| Formula | Space group | Case | Theory | Remark | Result | measured |
|---|---|---|---|---|---|---|
| SnZnO2 | Pm | at 4 GPa | PBE+D3(BJ) | - | lattice parameter a 4.670 angstrom; cell length b 3.281 angstrom; lattice parameter c 10.95 angstrom; crystallographic density Dx 6.440 g cm⁻³; mean nearest-neighbour (NN) spacing 2.060 angstrom; shortest Zn–neighbor distance in the first coordination shell 1.998 angstrom | - |
| alpha-quartz SiO2 | - | - | PBE0 | - | calculated band gap 8.42 eV | band gap 9.0 eV (quartz, approximate) |
| Na2TaNbO6 | P4/m | +2% biaxial strain in the (001) plane | HSE06@PBE | - | calculated min. direct gap 3.920 eV | - |
| ordered In0.25Al0.75N | Cm | +1% uniaxial strain along [001] | PBEsol | - | V/N 11.7 A^3/atom | - |
| W2TiRuO8 | Pm | +0.5% biaxial strain in the (001) plane | PET-OMAD-S (machine-learned potential) | - | V/N 10.8 A^3/atom | - |
| Ru2NiGe2Si | P3m1 | - | optB88-vdW | - | density of states within about 0.2 eV of the Fermi energy 0.955 states/eV per atom | - |
| Pd2AuBi | Fm-3m | - | PBEsol | without LO-TO splitting | maximum zone-center phonon frequency (no LO-TO splitting) 135 cm⁻¹ | - |
| LiBiHf2O6 | I-42m | at 4 GPa | CHGNet 0.3.0 (machine-learned potential) | - | V/N 12.8 A^3/atom | - |